DFT results

r²SCAN run on Hf₂GeN (space group P6₃/mmc, no. 194), neutral N vacancy defect, N-rich chemical potentials finished: formation energy = 3.7 eV
r²SCAN run on Y3AuO6 (space group P-1), neutral O vacancy, O-rich finished: formation energy = 2.7 eV
r²SCAN run on Cu₃Se₂S (space group Cmcm, no. 63), neutral Cu vacancy defect, Cu-rich chemical potentials finished: formation energy = 0.7 eV
r²SCAN run on Ta₃Ir₄HfSr₈O₂₄ (space group P-1, no. 2), neutral O vacancy defect, O-rich chemical potentials finished: formation energy = 4.3 eV
r²SCAN run on Ag₂Sr₃As₃ (space group C2/c, no. 15), neutral Sr vacancy defect, Sr-rich chemical potentials finished: formation energy = 4.8 eV
r²SCAN run on Li2ScHfN3 (space group R3m), neutral N vacancy, N-rich finished: formation energy = 4.1 eV
r²SCAN run on CaGdO2 (space group R-3m), neutral O vacancy, O-rich finished: formation energy = 6.7 eV
r²SCANh run on ThNH (space group R-3m, no. 166), neutral N vacancy defect, N-rich chemical potentials finished: formation energy = 4.3 eV
r²SCAN run on Ca2Y2CuAu3Si4 (space group P-3m1), neutral Cu vacancy, Cu-rich finished: formation energy = 1.6 eV
r²SCAN run on ZnCdO₂ (space group P3m1, no. 156), neutral O vacancy defect, O-rich chemical potentials finished: formation energy = 2.3 eV
r²SCAN run on AgCu₃Sc₄ (space group Im-3m, no. 229), neutral Cu vacancy defect, Cu-rich chemical potentials finished: formation energy = 1.3 eV
r²SCAN run on Hf₂AlScN₂ (space group P6₃/mmc, no. 194), neutral N vacancy defect, N-rich chemical potentials finished: formation energy = 4.5 eV
r²SCAN run on Nb₅Hf₁₁N₁₆ (space group P-6m2, no. 187), neutral N vacancy defect, N-rich chemical potentials finished: formation energy = 1.5 eV
r²SCAN run on VFeMn₂N₄ (space group P4/mmm, no. 123), neutral N vacancy defect, N-rich chemical potentials finished: formation energy = 0.3 eV
r²SCAN run on Rh₅₃Gd₂₅ (space group P-3m1, no. 164), neutral Rh vacancy defect, Rh-rich chemical potentials finished: formation energy = 1.1 eV
r²SCAN run on RbB₅C₇N₄ (space group P3m1, no. 156), neutral N vacancy defect, N-rich chemical potentials finished: formation energy = 7.9 eV
r²SCAN+rVV10 run on Cd₂Sr₄As₂Se₃ (space group P6₃/mmc, no. 194), neutral Se vacancy defect, Se-rich chemical potentials finished: formation energy = 5.2 eV
r²SCAN run on Cs4Li4Cu2Ga2Se5S3 (space group P1), neutral Ga vacancy, Ga-rich finished: formation energy = 3.6 eV
r²SCAN run on Y₁₂Si₂₄N₄₃ (space group Cmm2, no. 35), neutral N vacancy defect, N-rich chemical potentials finished: formation energy = 3.4 eV
GGA-PBEsol run on GaPtNi₂ (space group P4/mmm, no. 123), neutral Ga vacancy defect, Ga-rich chemical potentials finished: formation energy = 3.2 eV
r²SCAN run on In₅La₃O₁₂ (space group Ia-3d, no. 230), neutral O vacancy defect, O-rich chemical potentials finished: formation energy = 3.7 eV
r²SCAN run on Ta₂TeO₈ (space group P2₁/c, no. 14), neutral O vacancy defect, O-rich chemical potentials finished: formation energy = 2.5 eV
r²SCAN+U run on MnNiO₂ (space group R-3m, no. 166), neutral Ni vacancy defect, Ni-rich chemical potentials finished: formation energy = 1.7 eV
r²SCAN run on Ga₃Pt₅ (space group Cmmm, no. 65), neutral Pt vacancy defect, Pt-rich chemical potentials finished: formation energy = 0.4 eV